Computed values

At the r2SCAN+rVV10 level, rhombohedral W3Mo3Te8 (space group R3) shows a K_0 of 43 GPa. According to r2SCAN, Ba4Zn4Ge19 (space group R3) has a K_0 of 59 GPa. At the r2SCAN level, orthorhombic LaInN2 (space group Pnma) shows a K_0 of 138 GPa. At the r2SCAN level, cubic Sc3As5O12 (space group I-43m) shows a K_0 of 86 GPa. At the r2SCAN level, GdY17Ga6O36 (space group Cm) shows a K_0 of 150 GPa. At the PBEsol level, orthorhombic LaYO3 (space group Pnma) shows a K_0 of 145 GPa. At the r2SCAN level, tetragonal NbGeSb (space group I4/mmm) shows a K_0 of 128 GPa. At the r2SCAN+rVV10 level, MgNiAl6V6O24(AsO4)2 (space group R3) shows a K_0 of 66 GPa. At the r2SCAN+rVV10 level, rhombohedral Cs2Ba4Ag2Au21 (space group R-3m) shows a K_0 of 51 GPa. According to r2SCAN+U, monoclinic RbMo5O8 (space group C2/m) has a K_0 of 88 GPa. At the r2SCAN+U level, calcite-type strontium carbonate shows a K_0 of 69 GPa. Experiment gives SrCO3 (strontianite (aragonite type), Pnma) a bulk modulus of 59 GPa (single crystal, 298 K, adiabatic, from single-crystal stiffnesses, Brillouin spectroscopy). At the r2SCAN level, r-boron nitride shows a K_0 of 131 GPa. Measurements on it find a bulk modulus of 33.4 GPa (rhombohedral, energy-dispersive XRD). According to r2SCAN, hexagonal CoV3N4 (space group P6_3/mmc) has a K_0 of 299 GPa. According to r2SCAN+rVV10, orthorhombic Li2MgBr4 (space group Cmmm) has a K_0 of 25 GPa. According to r2SCAN, rhombohedral PbRh4O8 (space group R-3m) has a K_0 of 91 GPa. According to r2SCAN+U+rVV10, monoclinic CdV2F12 (space group P2_1) has a K_0 of 22 GPa. At the r2SCAN level, Ti2Mn3Ge (space group P63/mmc) shows a K_0 of 95 GPa. At the r2SCAN level, La2LuMgSi2O9F (space group P1) shows a K_0 of 98 GPa. At the r2SCAN+rVV10 level, monoclinic AuBO3 (space group P2_1/m) shows a K_0 of 67 GPa. According to r2SCAN+rVV10, monoclinic NaLiMgSiTe4 (space group Pc) has a K_0 of 25 GPa. According to r2SCAN, α-Cs2MoO4 (space group Pnma) has a K_0 of 22 GPa. At the r2SCAN level, orthorhombic ZnGaON (space group Pmn2_1) shows a K_0 of 162 GPa. At the PBEsol level, TiMoC2 (space group R-3m) shows a K_0 of 321 GPa. At the r2SCAN+rVV10 level, tetragonal Mg3ZnO4 (space group I4/mmm) shows a K_0 of 176 GPa.